## MgCu3O4 in Pm-3m
DFT-r2SCAN results
atomic volume: 9.2 Å^3/atom